Simulation summary

[r2SCAN] Ni7Ta3Sb2 in P-4m2: compression modulus = 78 GPa
[r2SCAN] Nb12TaRbO33 in Pmmm: compression modulus = 71 GPa
[r2SCAN+rVV10] Zr4CsN5 in R-3m: compression modulus = 168 GPa
[r2SCAN+rVV10] Ba4Al6O12Te in I-43m: compression modulus = 91 GPa
[r2SCAN] Ba5In3HfTa3O18 in P21/m: compression modulus = 163 GPa
[r2SCAN] Ni3Sr4O10 in P21/c: compression modulus = 120 GPa
[r2SCAN+rVV10] Nb2O2F3 in C2/c: compression modulus = 108 GPa
[r2SCAN+rVV10] ordered GaAs0.25P0.75 in P-43m: compression modulus = 86 GPa
[r2SCAN] Ge3SbTe2 in P3m1: compression modulus = 29 GPa
[r2SCAN+rVV10] Ga2MgBa in I41/amd: compression modulus = 33 GPa
[r2SCAN+rVV10] ThPtTe in P4/nmm: compression modulus = 87 GPa
[PBEsol] Ga4ZnBeIr6 in P4mm: compression modulus = 251 GPa